Simulation summary

DFT (PBEsol) predicts that rock-salt LiCl (Fm-3m) (+1.5% biaxial strain in the (110) plane) (remark: doubtful) has a harmonic average of the effective mass of holes over crystal directions of 1.107 m_e.
DFT (PBEsol) predicts that TaYBa2F12 (C222) (+1% uniaxial strain parallel to [010]) (remark: doubtful: the differences between the cells may be largely numerical noise or rounding) has a harmonic average of the effective mass of holes over crystal directions of 5.545 m_e.
GLLB-SC predicts that CdPbS2 (P3m1) (pressurized to 2 GPa) (remark: doubtful) has a harmonic average of the effective mass of holes over crystal directions of 0.814 m_e.
rev-vdW-DF2 gives SnBaS2 (P2_1/c) (+2% uniaxial strain parallel to [010]) a harmonic average of the effective mass of holes over crystal directions of 0.462 m_e.
DFT (PBE) predicts that SnZrHfO6 (P3m1) has a harmonic average of the effective mass of holes over crystal directions of 0.986 m_e.
DFT (PBEsol) gives HfZrSr2O6 (I4/m) a harmonic average of the effective mass of holes over crystal directions of 2.342 m_e.
PBE+D4 gives Al3GaZn2O8 (Cm) (-4.5% equibiaxial strain in (010), other strain components zero) (remark: doubtful) a harmonic average of the effective mass of holes over crystal directions of 1.601 m_e.
DFT (LDA) predicts that cubic strontium stannate (Pm-3m) ([111] axis strained by +2%, remaining dimensions unchanged) (remark: doubtful) has a harmonic average of the effective mass of holes over crystal directions of 1.041 m_e.
PBE+D3(BJ) predicts that Br2Cl3F3 (Cm) (+2.25% equibiaxial strain in (001), other strain components zero) has a harmonic average of the effective mass of holes over crystal directions of 3.759 m_e, a strain energy Es of 0.516 meV atom⁻¹ and a ⟨σ∥⟩ (tension positive) of 0.382 GPa.
DFT (PBEsol) predicts that ZnPbSSe (P3m1) (remark: doubtful: the gap is so narrow that the bands may be inverted) has a harmonic average of the effective mass of holes over crystal directions of 0.191 m_e.
revTPSS predicts that ZrHfGe2O8 (I-4) (+1.6% equibiaxial strain in (001), other strain components zero) (remark: doubtful) has a harmonic average of the effective mass of holes over crystal directions of 3.572 m_e.
DFT (LDA) predicts that SnPBr (P3m1) has a harmonic average of the effective mass of holes over crystal directions of 0.577 m_e.